Calculated properties

We ran r²SCAN+D3(BJ)-ATM on monoclinic YHOSe (P2_1/m, #11) and found that its m_e* is 1.44 mₑ.

We ran revTPSS on orthorhombic ordered Sn0.5Ge0.5Te (Cmcm, #63) (remark: doubtful: it includes the strain energy of another functional's geometry) and found that its formation energy is -0.14 eV per atom.

We ran DFT-r2SCAN on triclinic Mg3Y2Ge2 (P-1, #2) and found that its density of states within about 0.4 eV of the Fermi energy is 0.465 states/eV per atom.

We ran MACE-MPA-0 (machine-learned potential) on Si_P in rhombohedral Cu4CaP2 (R-3m, #166) (substitution level 1/8) and found that its substitutional energy is 0.60 eV.

We ran DFT (LDA) on N_i (q = 0) in monoclinic ordered Sr0.25Ca0.75Zn2 (Cm, #8) (relative to the pure elements, supercell of 36 atoms) (remark: doubtful: it includes the strain energy of another functional's geometry) and found that its ΔE_f is -1.23 eV.

When tetragonal HfNi2Ge2(100) (I4/mmm, #139) (5.7 Å thick layer) is calculated with DFT-PBEsol, the surface formation energy is 2.03 J/m^2.

When trigonal RhNiF6 (P312, #149) is calculated with HSE12s (remark: doubtful), the computed largest eigenvalue gap in the neighborhood of the Fermi level is 2.659 eV.

Experimentally, As2SSe2 (amorphous) has a refractive index of 2.7 (at 1550 nm). We ran r²SCAN+D3(BJ) on monoclinic As2SSe2 (C2/m, #12) and found that its threshold energy for strong absorption (10 per micrometer) is 1.198 eV, its 589 nm reflectivity is 56.88 %, its index of refraction n for 589 nm light is 5.393, its optical extinction coefficient at a wavelength of 589 nm is 3.026, its index of refraction n for 193 nm light is 0.617 and its optical extinction coefficient at a wavelength of 193 nm is 1.532.

When hexagonal WV3B8 (P6/mmm, #191) is calculated with DFT-r2SCAN, the volumetric mass density is 7.297 g/cc, the average nearest-neighbor distance is 1.913 Å, the length of lattice vector a is 6.022 Å, the cell length c is 3.066 Å, the average distance between V and its 12 nearest neighbours is 2.311 Å and the average distance between W and its 12 nearest neighbours is 2.338 Å.

We ran PET-OMat-S (machine-learned potential) on orthorhombic TaCr2MnO8 (Cmmm, #65) (remark: not the ground state; without LO-TO splitting) and found that its highest-frequency Γ mode without LO–TO splitting is 792 1/cm.

When the (010) surface of NaHgSe (C2/m) (13.4 Å film) is calculated with DFT-HSE06, the surface formation energy is 0.19 J/m^2.

We ran DFT-PBEsol on tetragonal Cu2MoTi3 (P4/mmm, #123) and found that its computed band gap is 0.00 eV.

When Cs2PtF6 (P-3m1) is measured, a = 6.22, c = 5.01 Å (trigonal). When trigonal cesium hexafluoroplatinate(IV) (Cs2PtF6) (P-3m1, #164) is calculated with DFT-HSE06, the length of lattice vector a is 6.288 Å, the cell length c is 5.131 Å, the volumetric mass density is 5.433 g/cc, the average nearest-neighbor distance is 2.220 Å and the min. internuclear distance is 1.946 Å.

When tetragonal Al2SiS (I-42d, #122) is calculated with DFT-PBEsol, the m_e* is 0.33 mₑ.

We ran DFT-r2SCAN on Sr3Pt (P6322) and found that its K_0 is 21 GPa.

We ran DFT-PBEsol on orthorhombic CoMoNbTi(100) (Imm2, #44) (8.0 Å thick layer) and found that its average nearest-neighbor distance is 2.501 Å, its slab thickness between the outermost nuclei is 6.299 Å and its min. internuclear distance is 2.390 Å.

We ran PET-OMat-S (machine-learned potential) on tetragonal NdTeCl (P4/nmm, #129) and found that its formation energy is -1.93 eV per atom.

When W_Mo in trigonal molybdenum phosphide (MoP) (P3m1, #156) (substitution level 1/18) is calculated with r²SCAN+SOC, the density of states within about 0.4 eV of the Fermi energy is 0.392 states/eV per atom.

We ran DFT (LDA) on Cr_Sc (q = 0) in cubic Cr4WSc (F-43m, #216) (relative to the pure elements, supercell of 24 atoms) (remark: doubtful: it includes the strain energy of another functional's geometry) and found that its ΔE_f is 1.77 eV.

We ran HISS on tetragonal Ti4CO(110) (I4_1md, #109) (9.9 Å thick layer) (remark: doubtful: it includes the strain energy of another functional's geometry) and found that its surface formation energy is 2.92 J/m^2.

When Zn_Rh (q = 0) (4-fold site) in tetragonal Zn2Rh2Sr (I4/mmm, #139) (relative to the pure elements, supercell of 30 atoms) is calculated with PET-MAD-S 1.6 (machine-learned potential), the ΔE_f is -0.28 eV.

We ran HISS on the (100) surface plane of tetragonal triiron aluminide (Fe3Al) (I4/mmm, #139) (10.0 Å thick layer) (remark: doubtful: the run may have ended in a false, metastable or unconverged electronic or spin state) and found that its density of states within about 0.2 eV of the Fermi energy is 0.180 states/eV per atom and its DOS spin polarization near E_F is 13.95 %.

When Cu_Fe in betaII-lithium iron silicate (substitution level 1/4) is calculated with DFT-r2SCAN, the total magnetization of the cell is 13 μ_B and the maximum local spin moment is 3.609 μ_B.

We ran r²SCAN+D3(BJ)+SOC on H_i (q = 0) in monoclinic Cu4Hf3Si4 (C2/m, #12) (relative to the pure elements, supercell of 33 atoms) (remark: doubtful: it includes the strain energy of another functional's geometry) and found that its ΔE_f is 0.58 eV.